crystal & space group & system & measured & theory & electron affinity χ [eV] \\
\hline
(110) chalcopyrite beryllium silicon nitride surface & - & t$_{film}$ = 8.6 Å & - & DFT (PBE) & 3.51 \\
Al2PAs & R3m & (11-20) surface, 3.9 Å film & - & HSE03 & 3.58 \\
(100) matlockite-type BaFCl surface & - & t$_{film}$ = 4.3 Å & - & r2SCAN meta-GGA & 1.18 \\
(110) Cs$_{3}$BrI$_{2}$ surface & P4/mmm & t$_{film}$ = 9.4 Å & - & HSE06@PBE & 1.20 \\
orthorhombic CaZrO3 & Pnma & (100) surface, 11.6 Å film & - & DFT (PBE) & 2.18 \\
(11-20) In$_{3}$PAs$_{2}$ surface & P3m1 & t$_{film}$ = 8.6 Å & - & DFT (PBE) & 4.08 \\
(110) zinc blende indium nitride surface & - & t$_{film}$ = 14.3 Å & InN (P63mc): electron affinity = 5.8 eV (approximate) & WC & 4.94 \\
(001) gamma-TaNO surface & - & t$_{film}$ = 12.8 Å & - & DFT (PBEsol) & 4.47 \\